First-principles data

## bare (010)-oriented β-Ga$_{2}$O$_{3}$ surface, Ga atom (in C2H6Ga; bonded to 2 C, and to 2 O of the surface) of reacted GaMe3 (split into C2H6Ga (on O) and CH3 (on Ga)), adsorbate coverage of 0.73 per nm²
PBEsol ΔSCF on r2SCAN+rVV10 geometries results
remark: not checked against measurements; the surface is metastable, as it has a lower form; other products may be lower
Ga 2p3/2 binding energy minus that of Ga bonded to 3 C in gaseous trimethylgallium: -0.30 eV

## bare GaN(10$\bar{1}$0) surface, surface Ga atom (bonded to 3 N, and to W of the adsorbate; 0.1 Å above the adsorbate-free surface's top heavy atom) beside reacted W(CO)6 (split into C6O5W (on Ga and N) and O (on Ga)), adsorbate coverage of 1.01 per nm²
HSE06 ΔSCF on r2SCAN+rVV10 geometries results
remark: its lab check passed, but had no case like this; other products may be lower
gallium 2p3/2 core-electron binding energy shift (ΔCEBE) from the same level in the substrate: 0.73 eV